Computed values

At the r2SCAN meta-GGA level, a Si dangling bond (backed by two C and one N) with P in place of the Si near the interface of nitrided SiO2 on 4H-SiC(11-20) (0.7 Å into the 4H-SiC from interface 1) (remark: one site in one model; the same calculation in HSE06 missed its lab check) shows a thermodynamic transition level ε(+1/0) relative to the 4H-SiC valence band maximum of 0.24 eV.